Simulation summary

Compound  Space group  Method  Remark  ΔE$_{mix}$ vs. Pbca PdSe$_2$ and Pbca PtSe$_2$ [meV/atom]
Pd$_3$PtSe$_8$  R$\bar{3}$  LDA+SOC  doubtful: it includes the strain energy of another functional's geometry  -1.702